MgScHfFe (P4mm), (110) surface, 10.8 Å film by HSE => work function 3.73 eV
Ta$_{2}$Nb$_{2}$Mn (I4/mmm, No. 139), point defect $\mathrm{V_{Nb}}^{0}$, 25 atoms per supercell by optB86b-vdW => density of states within about 0.4 eV of the Fermi level 0.909 states/eV per atom
L21 ScNi$_{2}$Al, point defect $\mathrm{Zn_{Ni}}$, substituted fraction x = 1/16 by r²SCAN => density of states within about 0.4 eV of the Fermi level 0.577 states/eV per atom
MnFe$_{2}$Ni$_{3}$(101) slab (P4/nmm, No. 129), 9.9 Å slab by r²SCAN => magnetic moment 2.04 μB/atom
Zr$_{3}$RuO, (110)-oriented film, thickness ≈ 9 Å, indices referred to the ordered cell by GGA-PBEsol => lattice constant a 5.871 Å, lattice constant b 8.848 Å, mean distance to the nearest neighbour 2.288 Å, height between the outermost atoms 8.257 Å
ordered Sr$_{1.5}$Ca$_{0.5}$SnO$_{4}$ (Amm2, No. 38) by WC (remark: doubtful) => hole mass (harmonic mean over directions) 1.305 m_e
InGaNAs (Cm, No. 8) by r²SCAN => lattice constant a 13.83 Å, lattice constant b 3.733 Å, lattice constant c 6.545 Å
TiAu$_{2}$(101) slab (I4/mmm, No. 139), 9.5 Å slab by HSE => density of states within about 0.2 eV of the Fermi level 0.301 states/eV per atom, spin polarisation near the Fermi level -16.78 %, largest spin moment on one atom 1.173 μB
ordered Hg$_{0.125}$Zn$_{0.875}$S$_{0.5}$Te$_{0.5}$ (P3m1, No. 156), point defect $\mathrm{V_{Zn}}^{0}$ (site 4 of 7), 48 atoms per supercell by r²SCAN (remark: doubtful) => net spin moment of the cell 0.329 μB, largest spin moment on one atom 0.032 μB
scrutinyite-type tin dioxide, point defect $\mathrm{Lu_{Sn}}$, substituted fraction x = 1/8 by SevenNet-l3i5 (machine-learned potential) => substitution energy -3.53 eV
Ca3ZnCd3 (Imm2) by PET-MAD-S 1.6 (machine-learned potential) => formation energy -0.32 eV/atom
MgCd2Hg2S5 (Imm2) by HSE => calculated widest gap near the Fermi level 1.530 eV, calculated gap between filled and empty levels 1.530 eV
ordered Sn$_{0.4}$Ge$_{0.6}$Se$_{0.4}$Te$_{0.6}$(11$\bar{2}$0) slab (R3m, No. 160), 6.3 Å slab by r²SCAN => ionization potential 5.05 eV
Zr$_{3}$GeO$_{8}$ (I$\bar{4}$2m, No. 121), point defect $\mathrm{As_{Ge}}$, substituted fraction x = 1/4 by r²SCAN => net spin moment of the cell 1 μB, largest spin moment on one atom 0.173 μB
Hf4NbC2N3 (I4mm) by MS-B86bl => density of states within about 0.4 eV of the Fermi level 0.289 states/eV per atom
RhAg$_{2}$F$_{8}$(100) slab (C2/m, No. 12), 9.6 Å slab by SevenNet-0 (machine-learned potential) => surface energy 0.18 J/m2
Rb$_{2}$CoI$_{4}$ (P2$_{1}$/m, No. 11) by HSE => calculated widest gap near the Fermi level 3.215 eV, calculated gap between filled and empty levels 3.215 eV, largest spin moment on one atom 2.575 μB
TiSi2-type RuAl$_{2}$, point defect $\mathrm{Mn_{Ru}}$, Mn doping level: 25% by AM05 (remark: doubtful: the moment doesn't fit the electron count, so bands are partly filled on this k-mesh) => net spin moment of the cell 0.825 μB, largest spin moment on one atom 0.879 μB
Co$_{3}$Pd$_{2}$Ni$_{5}$ (Cm, No. 8), point defect $\mathrm{V_{Ni}}^{0}$ (next to 4 Co and 8 Ni), 30 atoms per supercell by r2SCAN-L => density of states within about 0.4 eV of the Fermi level 1.181 states/eV per atom, spin polarisation near the Fermi level -72.23 %, net spin moment of the cell 27.74 μB, largest spin moment on one atom 1.932 μB
Hf$_{4}$NiSn(101) slab (P4/mcc, No. 124), 8.4 Å slab by vdW-DF3-opt2 => density of states within about 0.2 eV of the Fermi level 1.149 states/eV per atom
cotunnite HfO2 (Pnma), Au substituting for Hf, 1 in 8 by GGA-PBEsol => net spin moment of the cell 1 μB, largest spin moment on one atom 0.282 μB
Cs5HF4 (I4/m), neutral Cs interstitial, 30-atom cell by DD-RSH-CAM => calculated widest gap near the Fermi level 4.271 eV, net spin moment of the cell 1 μB, largest spin moment on one atom 0.039 μB
LiYCu$_{2}$P$_{2}$ (P$\bar{3}$m1, No. 164) by r²SCAN => lattice constant a 3.963 Å, lattice constant c 6.602 Å, density 5.268 g/cm³, mean distance to the nearest neighbour 2.457 Å, shortest distance between two atoms 2.331 Å
GaAl$_{5}$N$_{6}$ (P3m1, No. 156), point defect $\mathrm{V_{N}}^{0}$ (site 2 of 6), 48 atoms per supercell by optB86b-vdW (remark: doubtful) => net spin moment of the cell 0.126 μB, largest spin moment on one atom 0.008 μB